Calculated properties

Calculations on Zn on Si's site next to Zn on Si's site in diamond cubic Si (space group Fd-3m) (charge 0, spin 1, about D3d symmetry, nucleus: Si with 4 Si at 2.34 to 2.36 Å, 2.34 Å from the atom with the most spin, mean of 12 alike) with DD-PBE0 on HSE06 geometries (remark: the ground state is unsure; probably depends on the cell's size) yield a site spin magnetisation (Voronoi-cell integration) of 0.017 electrons.

Calculations on Co on Si's site in 4H-SiC (space group P63mc) (4H polytype, charge 0, spin 1/2, on the hexagonal site of Si, about Cs symmetry, nucleus: Si with 4 C at 1.88 to 1.89 Å, 3.12 Å from the atom with the most spin, mean of 3 alike) with DD-PBE0 on HSE06 geometries (remark: may be spin-contaminated) yield a site spin magnetisation (Voronoi-cell integration) of 0.014 electrons.

Calculations on a C_i center in baddeleyite-type HfO2 (charge +1, spin 1/2, about C1 symmetry, nucleus: Hf with 7 O at 2.04 to 2.32 Å, 3.35 Å from the atom with the most spin) with PBEsol on HSE06 geometries yield a site spin magnetisation (Voronoi-cell integration) of 0.012 electrons.

Calculations on Si on N's site next to interstitial H in beta-Si3N4 (space group P63/m) (charge +1, spin 1/2, on the N site with 3 Si at a mean 1.74 Å, about Cs symmetry, nucleus: Si with 3 N at 1.72 to 1.75 Å and 1 Si at 2.19 Å, 2.19 Å from the atom with the most spin, mean of 2 alike) with PBEsol on HSE06 geometries (remark: this charge is never the stable one) yield a site spin magnetisation (Voronoi-cell integration) of 0.033 electrons.